DFT results

zirconium nitride (ZrN) (space group No. 225), V_Zr–Br complex, Br adjacent to 6 N and 4 Zr by DFT-r2SCAN => shortest bromine-nitrogen distance 2.39 Å, shortest bromine-zirconium distance 2.78 Å, d(Br–V_Zr) with the vacancy at the nearest ideal Zr site 0.46 Å